First-principles data

Within DFT (r2SCAN), MnIn₂Ti₂S₆ (C2/m, no. 12) is found to have a manganese 3d density of states at the Fermi energy per eV per manganese atom of 0.037, an indium 5s density of states at the Fermi energy per eV per indium atom of 0.009, an indium 5p density of states at the Fermi energy per eV per indium atom of 0.020, a titanium 3d density of states at the Fermi energy per eV per titanium atom of 0.28 and a sulfur 3p density of states at the Fermi energy per eV per sulfur atom of 0.017.
Ba₃AuGa (Fmmm, no. 69) was studied in DFT (r2SCAN), where its barium 5d density of states at the Fermi energy per eV per barium atom equals 0.90, its gold 5d density of states at the Fermi energy per eV per gold atom equals 0.040, its gallium 4s density of states at the Fermi energy per eV per gallium atom equals 0.031 and its gallium 4p density of states at the Fermi energy per eV per gallium atom equals 0.53.
Within DFT (r2SCAN), Mn₂Pd₃Pt₃ (Pmmm, no. 47) is found to have a manganese 3d density of states at the Fermi energy per eV per manganese atom of 0.19, a palladium 4d density of states at the Fermi energy per eV per palladium atom of 0.89 and a platinum 5d density of states at the Fermi energy per eV per platinum atom of 0.94.
Within DFT (r2SCAN), Mg2Zr2Zn (I4/mmm) is found to have a zirconium 4d density of states at the Fermi energy per eV per zirconium atom of 1.13 and a zinc 3d density of states at the Fermi energy per eV per zinc atom of 0.013.
Within DFT (r2SCAN), Ca5Au4Zn (P4/mmm) is found to have a calcium 3d density of states at the Fermi energy per eV per calcium atom of 0.69, a gold 5d density of states at the Fermi energy per eV per gold atom of 0.051 and a zinc 3d density of states at the Fermi energy per eV per zinc atom of 0.007.
Within r2SCAN+U+rVV10, CoAu₂F₈ (C2/m, no. 12) is found to have a cobalt 3d density of states at the Fermi energy per eV per cobalt atom of 0.035, a gold 5d density of states at the Fermi energy per eV per gold atom of 0.44 and a fluorine 2p density of states at the Fermi energy per eV per fluorine atom of 0.062.
ScPd₃In₂ (P4/mmm, no. 123) was studied in DFT (r2SCAN), where its scandium 3d density of states at the Fermi energy per eV per scandium atom equals 0.58, its palladium 4d density of states at the Fermi energy per eV per palladium atom equals 0.22, its indium 5s density of states at the Fermi energy per eV per indium atom equals 0.090 and its indium 5p density of states at the Fermi energy per eV per indium atom equals 0.36.
Zr₄InC₂P (P6̄m2, no. 187) was studied in DFT (r2SCAN), where its zirconium 4d density of states at the Fermi energy per eV per zirconium atom equals 0.61, its indium 5s density of states at the Fermi energy per eV per indium atom equals 0.030, its indium 5p density of states at the Fermi energy per eV per indium atom equals 0.19, its carbon 2p density of states at the Fermi energy per eV per carbon atom equals 0.070 and its phosphorus 3p density of states at the Fermi energy per eV per phosphorus atom equals 0.15.
SrAu5In2 (Immm) was studied in DFT (r2SCAN), where its strontium 4d density of states at the Fermi energy per eV per strontium atom equals 0.33, its gold 5d density of states at the Fermi energy per eV per gold atom equals 0.064, its indium 5s density of states at the Fermi energy per eV per indium atom equals 0.11 and its indium 5p density of states at the Fermi energy per eV per indium atom equals 0.40.
Within r2SCAN+U, Sr₈CoFe₇O₂₄ (Pm3̄m, no. 221) is found to have a strontium 4d density of states at the Fermi energy per eV per strontium atom of 0.002, a cobalt 3d density of states at the Fermi energy per eV per cobalt atom of 0.11, an iron 3d density of states at the Fermi energy per eV per iron atom of 0.11 and an oxygen 2p density of states at the Fermi energy per eV per oxygen atom of 0.14.
Within DFT (r2SCAN), YPdAsO (P4/nmm, no. 129) is found to have an yttrium 4d density of states at the Fermi energy per eV per yttrium atom of 0.16, a palladium 4d density of states at the Fermi energy per eV per palladium atom of 0.45, an arsenic 4s density of states at the Fermi energy per eV per arsenic atom of 0.015, an arsenic 4p density of states at the Fermi energy per eV per arsenic atom of 0.71 and an oxygen 2p density of states at the Fermi energy per eV per oxygen atom of 0.058.
Li₃Fe₂Cl₈ (C2/m, no. 12) was studied in r2SCAN+U, where its iron 3d density of states at the Fermi energy per eV per iron atom equals 2.57 and its chlorine 3p density of states at the Fermi energy per eV per chlorine atom equals 0.18.
CoNiSb₆ (C2/m, no. 12) was studied in DFT (r2SCAN), where its cobalt 3d density of states at the Fermi energy per eV per cobalt atom equals 0.72, its nickel 3d density of states at the Fermi energy per eV per nickel atom equals 0.61, its antimony 5s density of states at the Fermi energy per eV per antimony atom equals 0.071 and its antimony 5p density of states at the Fermi energy per eV per antimony atom equals 0.22.
SbS (P-3m1) was studied in r2SCAN+rVV10, where its antimony 5s density of states at the Fermi energy per eV per antimony atom equals 0.002, its antimony 5p density of states at the Fermi energy per eV per antimony atom equals 0.070 and its sulfur 3p density of states at the Fermi energy per eV per sulfur atom equals 0.006.
Th6Mn23-type Lu₆Fe₂₃ was studied in DFT (r2SCAN), where its lutetium 5d density of states at the Fermi energy per eV per lutetium atom equals 0.35, its lutetium 4f density of states at the Fermi energy per eV per lutetium atom equals 0.003 and its iron 3d density of states at the Fermi energy per eV per iron atom equals 0.21.
Ca3Ag7Ge4 (Imm2) was studied in DFT (r2SCAN), where its calcium 3d density of states at the Fermi energy per eV per calcium atom equals 0.28, its silver 4d density of states at the Fermi energy per eV per silver atom equals 0.048, its germanium 4s density of states at the Fermi energy per eV per germanium atom equals 0.035 and its germanium 4p density of states at the Fermi energy per eV per germanium atom equals 0.38.